Calculated properties

When Fe2PtB2 in P4/mbm (on the lattice of Fe2NiB2) is calculated with PBEsol, the density of states within about 0.2 eV of the Fermi level is 0.809 states/eV per atom, the spin polarisation near the Fermi level is -20.69 %, the largest spin moment on one atom is 1.261 μB and the orbital moment of the most magnetic element is -0.001 μB.
We ran PBEsol on FePt₂Ni in No. 139 and found that its density of states within about 0.2 eV of the Fermi level is 1.023 states/eV per atom, its mean Fermi velocity is 3.003 10⁵ m/s, its spin polarisation near the Fermi level is -32.42 % and its largest spin moment on one atom is 2.998 μB.
We ran PBEsol+DMFT on ScMnC₂ in No. 129 and found that its largest lasting moment of a d shell in the paramagnet is 0.894 μB, its largest instantaneous moment of a d shell is 2.094 μB and its mass enhancement of the quasiparticles is 2.041.
We ran PBEsol on Au₇Ni₂ in No. 162 (uniaxial [11̄00] strain of -1.5%) and found that its volume is 15.6 Å³ per atom.
We ran PBEsol on Nb₂Ni₂Zn₃ in No. 12 and found that its energy of formation is -0.15 eV per atom.
We ran GFN1-xTB (tight binding) on Ga2AlPAs2 in P3m1 and found that its shear modulus (Hill average) is 32.34 GPa, its Young's modulus (Hill average) is 82.46 GPa, its elastic constant C11 is 111.1 GPa, its elastic constant C12 is 40.29 GPa, its elastic constant C13 is 32.79 GPa and its elastic constant C33 is 115.5 GPa.
When ZrTiSe2Te2 in P-3m1 is calculated with rev-vdW-DF2, the volume is 25.2 Å³ per atom.
We ran HSE06 on ScGaInYN₄ in No. 6 and found that its volume is 14.7 Å³ per atom.
We ran LDA+U on C₈H₁₂Cl₄N₄O₂V₂ in No. 2 and found that its largest spin moment on one atom is 1.012 μB.
When Cu₆Si in No. 166 is calculated with r2SCAN, the density of states within about 0.2 eV of the Fermi level is 0.273 states/eV per atom.
We ran LDA on CsAgBr2Cl in I4/mmm and found that its reflectance at 589 nm is 25.12 %, its refractive index at 589 nm is 0.959, its extinction coefficient at 589 nm is 1.133, its refractive index at 193 nm is 2.068 and its extinction coefficient at 193 nm is 0.622.
We ran HSE06 on NaLi3Au4Br8 in R-3m (-1.2% biaxial strain in the (0001) plane) and found that its calculated band gap is 3.92 eV.
We ran PET-OMat-S (machine-learned potential) on Ca₂Fe₂N₃ in No. 12 and found that its energy of formation is -0.59 eV per atom.
When SrNiF₄ in No. 63 is calculated with PBEsol, the energy of formation is -2.74 eV per atom.
We ran PET-MAD-S 1.6 (machine-learned potential) on Mg4CdS3Se2 in R3m and found that its elastic constant C44 is 43.92 GPa, its Poisson's ratio (Hill average) is 0.241, its longitudinal speed of sound in a polycrystal is 5.810 km/s, its transverse speed of sound in a polycrystal is 3.392 km/s and its elastic Debye temperature is 417.6 K.
We ran PBEsol on Pb₅Se₄Te in No. 160 and found that its calculated smallest direct gap is 1.302 eV.